crystal, symmetry, case, theory, result
Mg6PtAg2, P-3m1, -, mBEEF, N(E) within ~0.2 eV of EF 0.284 states/eV per atom
Ru2IrCo2, R3m, "Au_Co (next to 6 Co and 6 Ru), x_Au = 25%", LDA, N(E) within ~0.4 eV of EF 1.307 states/eV per atom; spin polarization near EF -4.03 %; largest single-site spin moment (m_max) 0.973 Bohr magnetons